Calculated properties

non-crystalline InGaZnO4, Ga atom (bonded to 4 O; 2.95 Å from the defect) at an O vacancy (charge 0; the missing O was bonded to 3 In and 1 Zn; nearest metals In at 1.3 Å, In at 2.1 Å, Zn at 2.2 Å, In at 2.9 Å and Ga at 3.0 Å) by LAK on r²SCAN geometries (remark: such values missed their lab check; a learned potential made the glass) -> ⁷¹Ga quadrupolar coupling constant C_Q -13.8 MHz